We ran ωB97M-V/SMD//B3LYP-D4 with no outer waters on aqueous [WO(OH)2(H2O)3]²⁺ (distorted octahedral, singlet) and found that its Wiberg bond order from W to oxo is 1.96, its lowest Wiberg bond order from W to hydroxide is 1.05, its highest Wiberg bond order from W to hydroxide is 1.06, its lowest Wiberg bond order from W to water is 0.27 and its highest Wiberg bond order from W to water is 0.40. When [WO(OH)3(H2O)2] dissolved in water (distorted octahedral, doublet) is calculated with ωB97M-V/SMD//B3LYP-D4 with no outer waters, the Wiberg bond order from W to oxo is 1.73, the lowest Wiberg bond order from W to hydroxide is 0.67, the highest Wiberg bond order from W to hydroxide is 0.77, the lowest Wiberg bond order from W to water is 0.18 and the highest Wiberg bond order from W to water is 0.32.